Calculated properties

short-circuited SrRuO3/PbTiO3/SrRuO3 (001) capacitor with a tetragonal P4mm film and RuO2-terminated electrodes, 17 cation planes thick, ending in PbO, cubic perovskite SrRuO3 strained to fit the film, abrupt single-domain model, with La in place of all the outermost cations at its top interface, polarized away from the top interface, at the interface that the polarization points away from / r2SCAN+rVV10 (remark: not checked against measurements) / La(film)–Ru(electrode) contacts per unit interface area: 26.6 per nm² / smallest interatomic separation between film-side La and electrode-side Ru: 3.43 Å / average La(film)–Ru(electrode) contact distance: 3.43 Å / La(film)–Sr(electrode) contacts per unit interface area: 6.6 per nm² / smallest interatomic separation between film-side La and electrode-side Sr: 4.10 Å / average La(film)–Sr(electrode) contact distance: 4.10 Å